DFT results

cubic Sn7C (#215)
functional: DFT-PBE
cell volume per atom: 30.8 Å^3/atom